According to PBEsol, randomly placed P atoms on Al sites in cubic ruthenium aluminide (space group Pm3̄m, #221) (concentration 6% on the aluminum sublattice, 2.8 per 100 sites overall) has a typical distance from P to the nearest P of 4.62 Å, a typical distance from P to the nearest Al of 2.98 Å, a typical distance from P to the nearest Ru of 2.45 Å, a typical distance from Al to the nearest Al of 2.91 Å, a typical distance from Al to the nearest Ru of 2.56 Å and a typical distance from Ru to the nearest Ru of 2.95 Å.